Crystal  System  Functional  Remark  Result
C on Si's site near the interface of pseudomorphic Si0.75Ge0.25 on Si(001)  2.1 Å into the Si0.75Ge0.25 from interface 1, at a site bonded to 4 Si, Fermi level at the VBM of Si0.75Ge0.25, against graphite and Si  r2SCAN  one site in one model; not checked against measurements  formation energy (q = 0) 1.47 eV
fluorine interstitial defect in amorphous In-Ga-Zn oxide of metal composition In:Ga:Zn = 1:1:2  site where it relaxes to a fluoride ion in the -1 charge state, F coordinated to Zn (2.01 Å) and In (2.15 Å), Fermi level at the CBM, relative to ½F2  HSE06 (relaxed in HSE06)  a learned potential made the glass; not checked against measurements; one site in one model; includes a lasting rearrangement of the glass  defect formation energy, q = -1 -3.59 eV
OC(O)CCO adsorbate on Ir(100)  -  optB88-vdW//rev-vdW-DF2  the same calculation in rev-vdW-DF2 missed its lab check  formation energy referenced to gas-phase H2O, CH4 and H2 4.37 eV
HfHCpCl adsorbed on Hf/N-terminated HfN(100)  -  optB88-vdW//rev-vdW-DF2  the same calculation in rev-vdW-DF2 missed its lab check  formation energy relative to Hf(s), CH4(g), HCl(g) and H2(g) 0.71 eV
interstitial-type In defect near the boundary of non-crystalline HfO2 on non-crystalline In3GaZn2O8  5.3 Å into the amorphous HfO2 from interface 1, bonded to 6 O at charge +3, bonded to 1 Hf + 4 O at charge +1, Fermi level at the VBM of amorphous In3GaZn2O8, against tetragonal In  HSE06  one site in one model; includes a wider rearrangement of the stack; the defect moves or rebonds away from this site; not converged with the cell's size; its depth differs with its charge; a hybrid's energy for a metal is a doubtful reference; not checked against measurements  formation energy (q = +3) -3.78 eV
atomic H adsorbed on Al-terminated RuAl(100) precovered with 5.6 I per nm²  1.07 nm² cell  rev-vdW-DF2  this method missed its lab check on clean surfaces  formation energy with H2(g) as the reference state -0.21 eV; change in adsorption energy relative to the clean surface (positive = weaker binding) -0.01 eV
O adatom on Rh(211) already carrying 7.5 C atoms/nm²  surface cell area 1.07 nm²  optB88-vdW//rev-vdW-DF2  the same calculation in rev-vdW-DF2 missed its lab check on clean surfaces; the surface itself rearranges; the search may have missed a lower arrangement of the layer; may include a further rebuilding of the surface  formation energy w.r.t. H2O(g) + H2(g) 0.38 eV; change in adsorption energy relative to the clean surface (positive = weaker binding) 0.35 eV
MoO(OH)Br2 adsorbed on the Si-terminated Mo5Si3(110) surface  -  optB88-vdW//rev-vdW-DF2  the same calculation in rev-vdW-DF2 missed its lab check; some starts fell apart, so it may be short-lived  formation energy relative to Mo(s), HBr(g), H2O(g) and H2(g) -4.46 eV
V_O in low-density a-InGaZnO4 (5.24 g/cm³)  mean over 9 sites with 1 In + 1 Ga + 1 Zn around the O site, Fermi level at the conduction band minimum, against ½O2  HSE06  a learned potential made the glass; not checked against measurements  defect formation energy, q = +2 3.81 eV
OH* on C6H6-precovered Mo(321), 1.2 C6H6 nm⁻²  surface cell area 1.67 nm²  rev-vdW-DF2  this method missed its lab check on clean surfaces  formation energy w.r.t. H2O(g) + H2(g) -1.73 eV
interstitial Cl in amorphous In-Ga-Zn oxide (In:Ga:Zn = 2:1:2)  at a site where it rests at charge -1 as a chloride ion, with Cl bonded to Zn at 2.36 Å, Zn at 2.46 Å, In at 2.64 Å, Fermi level at the conduction band minimum, against ½Cl2  HSE06 (relaxed in HSE06)  a learned potential made the glass; not checked against measurements; one site in one model  defect formation energy, q = -1 -0.28 eV
Si/Ti-terminated C54-TiSi2(131) (axes a < b < c) with adsorbed cyclo[CH2CH2CH2CH2CH]  -  optB88-vdW//rev-vdW-DF2  the same calculation in rev-vdW-DF2 missed its lab check  formation energy w.r.t. CH4(g) + H2(g) 3.04 eV
SiHCl2 adsorbed on Si-terminated IrSi(011) (axes b < a < c) precovered with 8.9 Cl per nm²  1.57 nm² cell  optB88-vdW//rev-vdW-DF2  the same calculation in rev-vdW-DF2 missed its lab check on clean surfaces; the layer rearranges into a higher form than its reference, and a lower one may exist; an adsorbed state may be short-lived  formation energy referenced to gas-phase HCl, SiH4 and H2 -1.98 eV; change in adsorption energy relative to the clean surface (positive = weaker binding) 1.25 eV
H(ads) on NiSi2(111) (Si termination, PF3 precoverage 1.7 nm⁻²)  surface cell area 1.15 nm²  optB88-vdW//rev-vdW-DF2  the same calculation in rev-vdW-DF2 missed its lab check on clean surfaces; an adsorbed state may be short-lived  formation energy with H2(g) as the reference state -0.32 eV; change in adsorption energy relative to the clean surface (positive = weaker binding) -0.02 eV
near-interfacial As vacancy in the Al2O3/GaAs(001) heterostructure (Ga-terminated substrate)  7.6 Å into the GaAs from interface 1, the upper cation-terminated (001) face of GaAs against Al2O3, at a site bonded to 4 Ga, Fermi level at the VBM of GaAs, against grey As  HISS  one site in one model; not checked against measurements  formation energy (q = +3) 3.11 eV; formation energy (q = +2) 3.32 eV; formation energy (q = +1) 3.28 eV; formation energy (q = 0) 4.27 eV; formation energy (q = -1) 5.20 eV
N on O's site near the interface of amorphous HfO2 on amorphous InGaZn4O7  2.8 Å into the amorphous HfO2 from interface 2, at a site bonded to 3 Hf + 1 Zn, Fermi level at the VBM of amorphous InGaZn4O7, against N2 molecules and O2 molecules  HSE06  one site in one model; includes a wider rearrangement of the stack; not converged with the cell's size; not checked against measurements  formation energy (q = +5) -4.92 eV; formation energy (q = +4) -3.01 eV; formation energy (q = +1) 2.64 eV
an O vacancy in amorphous In-Sn-Zn oxide (In:Sn:Zn = 3:1:2)  mean over sites, Fermi level at the conduction band minimum, against ½O2  HISS  a learned potential made the glass; not checked against measurements  defect formation energy, q = +2 3.23 eV
substitutional hydrogen on an oxygen site, H_O, in amorphous indium gallium magnesium oxide (In:Ga:Mg = 1:1:1)  site average, E_F at the conduction-band edge, referenced to ½O2 and ½H2  HSE06 (relaxed in HSE06)  a learned potential made the glass; not checked against measurements; some of its traps are shallow in r2SCAN, and may ionise in a larger cell  defect formation energy, q = -1 4.14 eV
O vacancy near the SiO2/Si0.75Ge0.25(110) interface, Si0.75Ge0.25 coherently strained to Si  interface 1, 0.3 Å into a-SiO2, site CN = 2 (Si), ε_F at VBM of Si0.75Ge0.25, μ set by the O2 molecule  r2SCAN  one site in one model; includes a wider rearrangement of the stack; not checked against measurements  formation energy (q = -1) 6.79 eV; formation energy (q = -2) 7.50 eV
N on O's site near the interface of amorphous Al2O3 on amorphous InGaZn4O7  2.3 Å into the amorphous Al2O3 from interface 1, at a site bonded to 4 Al, Fermi level at the VBM of amorphous InGaZn4O7, against N2 molecules and O2 molecules  HISS  one site in one model; includes a wider rearrangement of the stack; not converged with the cell's size; not checked against measurements  formation energy (q = +5) -4.71 eV; formation energy (q = +4) -3.92 eV; formation energy (q = +3) -1.50 eV
CH on the Sc/Si-terminated ScSi(010) surface (c < a < b setting)  -  RPBE//rev-vdW-DF2  the same calculation in rev-vdW-DF2 missed its lab check  formation energy w.r.t. CH4(g) + H2(g) 1.67 eV
Hf substituting for Si near the interface of orthorhombic-phase Hf0.5Zr0.5O2(100) on amorphous SiO2  6.0 Å into the amorphous SiO2 from interface 2, at a site bonded to 4 O, Fermi level at the VBM of orthorhombic Hf0.5Zr0.5O2, against hcp Hf and Si  r2SCAN  one site in one model; not checked against measurements  formation energy (q = 0) -0.37 eV
Hf on Si's site near the interface of monoclinic HfO2(001) on amorphous SiO2  6.3 Å into the amorphous SiO2 from interface 2, at a site bonded to 4 O, Fermi level at the VBM of monoclinic HfO2, against hcp Hf and Si  HISS  one site in one model; a hybrid's energy for a metal is a doubtful reference; not checked against measurements  formation energy (q = 0) -0.71 eV
interstitial-type H defect near the boundary of non-crystalline Al2O3 on non-crystalline Si3N4  z = 1.1 Å into a-Si3N4 (z = 0 at interface 2), nearest bonded atoms 1 O at q = +1, 1 Al and 1 Si at q = -1, ε_F = ε_VBM of a-Si3N4, μ set by molecular H2  HSE06  one site in one model; not checked against measurements  formation energy (q = 0) 1.53 eV; formation energy (q = -1) 2.60 eV
Ge monovacancy in the vicinity of the Si0.5Ge0.5(001)/SiO2 interface with Si0.5Ge0.5 epitaxially strained to Si  6.4 Å into Si0.5Ge0.5 from interface 1, 2 Ge/2 Si-bonded site, E_F at VBM(Si0.5Ge0.5), Ge reservoir  HISS  one site in one model; the defect moves or rebonds away from this site; not checked against measurements  formation energy (q = -4) 8.08 eV
Cu(CF3C(O)CC(CF3)O)(hfac) adsorbed on Al/Cu-terminated η2-CuAl(001) (axes b < c < a)  hfac: hexafluoroacetylacetonate  RPBE//rev-vdW-DF2  the same calculation in rev-vdW-DF2 missed its lab check; some starts fell apart, so it may be short-lived  E_f [Cu(s)/H2O(g)/CH4(g)/HF(g)/H2(g) references] 21.15 eV
CH3CH2CH adsorbed on Al-terminated D023-ZrAl3(110)  -  r2SCAN+rVV10//rev-vdW-DF2  the same calculation in rev-vdW-DF2 missed its lab check  formation energy w.r.t. CH4(g) + H2(g) 1.91 eV
hfac adsorbed on Al-terminated θ-CuAl2(001) precovered with 8.2 F per nm²  1.83 nm² cell, hfac: hexafluoroacetylacetonate  optB88-vdW//rev-vdW-DF2  the same calculation in rev-vdW-DF2 missed its lab check on clean surfaces; the surface itself rearranges; the layer rearranges into a lower form than its reference; an adsorbed state may be short-lived; may include a further rebuilding of the surface  formation energy referenced to gas-phase H2O, CH4, HF and H2 6.25 eV; change in adsorption energy relative to the clean surface (positive = weaker binding) 0.61 eV
NH2NH adsorbed on Ru(10-15) precovered with 1.2 dmpd per nm²  1.69 nm² cell, dmpd: 2,4-dimethylpentadienyl  optB88-vdW//rev-vdW-DF2  the same calculation in rev-vdW-DF2 missed its lab check on clean surfaces  formation energy w.r.t. NH3(g) + H2(g) 0.21 eV
Mo vacancy (V_Mo) close to the interface between amorphous HfO2 and the underlying monolayer MoS2  3.1 Å into the monolayer MoS2 from interface 2, at a site bonded to 6 S, Fermi level at the VBM of monolayer MoS2, against bcc Mo  r2SCAN+rVV10  one site in one model; the carrier is trapped on other atoms nearby; not checked against measurements  formation energy (q = 0) 7.50 eV; formation energy (q = -1) 8.21 eV
Ni(tmeda)(C2H5)Cl adsorbed on Ni(111)  tmeda: tetramethylethylenediamine  r2SCAN+rVV10//rev-vdW-DF2  the same calculation in rev-vdW-DF2 missed its lab check; some starts fell apart, so it may be short-lived  E_f [Ni(s)/CH4(g)/NH3(g)/HCl(g)/H2(g) references] 5.21 eV
SiH3 adsorbate on the Si termination of Mo3Si(110) with an existing PF3 adlayer (3.7 PF3 nm⁻²)  surface cell area 1.35 nm²  r2SCAN+rVV10//rev-vdW-DF2  the same calculation in rev-vdW-DF2 missed its lab check on clean surfaces  formation energy w.r.t. SiH4(g) + H2(g) -0.76 eV; change in adsorption energy relative to the clean surface (positive = weaker binding) 0.56 eV